Calculated properties

Crystal, Case, Theory, Remark, Net Ir growth per cycle (100 °C) [atoms/nm²], Net Ir growth per cycle (200 °C) [atoms/nm²], Net Ir growth per cycle (300 °C) [atoms/nm²]
"Ir-on-Ir(111) thermal ALD with an Ir(EtCp)(1,5-cyclooctadiene) half-cycle followed by the N2O half-cycle", "doses: 10 Pa for 2 s then 100 Pa for 10 s, with 5 s purges, cod: 1,5-cyclooctadiene", a mean-field microkinetic model on RPBE//rev-vdW-DF2 (worse than guessing on published processes), "this model missed its lab check; the model has no sink for the precursor's carbon, so any that stays limits growth; no growth of Ir; that may be false, as this functional puts deposition too far uphill", 0.00, 0.00, -0.074